Simulation summary

Q: What does PET-MAD-S 1.6 (machine-learned potential) give for La2Au2Cu3Pt (Cm)?
A: The G_VRH is 25.33 GPa, the E_VRH is 69.24 GPa, the max. Γ phonon freq. (computed cell) is 193.7 1/cm, the E_mix (ref. LaAuCu2 and LaAuPt2, both Cmcm) is -44.28 meV atom⁻¹, the Voigt-Reuss-Hill Poisson ratio ν_VRH is 0.367 and the polycrystalline longitudinal sound velocity is 3.286 km s⁻¹.

Task: estimate the MACE-MPA-0 (machine-learned potential) result for tetragonal LaNNi (P42/mmc, No. 131).
Answer: G_VRH 37.98 GPa, E_VRH 102.2 GPa, elastic stiffness constant C11 219.2 GPa, elastic stiffness constant C12 74.80 GPa, elastic stiffness constant C13 60.94 GPa and elastic stiffness constant C33 171.2 GPa